SrZrIr2Al (space group No. 119) | r²SCAN | real permittivity ε′ at 633 nm: 8.2 | imaginary part of the relative permittivity at 633 nm: 20
Zr4PdAs (space group No. 124) | r²SCAN | real permittivity ε′ at 633 nm: -1.5 | imaginary part of the relative permittivity at 633 nm: 23